DFT results

formula; symmetry; functional; mean distance from the Sn site to its 4 nearest neighbours [Å]
magnesium metastannate; C2/m; r2SCAN meta-GGA; 2.024
Ti2Sn2O7; C2/m; DFT (PBEsol); 2.070
MgCu2SnSeTe3; Cm; r2SCAN meta-GGA; 2.748
Sn2Zn2Se3Te; Cm; r2SCAN meta-GGA; 3.027
BaBeSnO4; Cm; r2SCAN meta-GGA; 1.946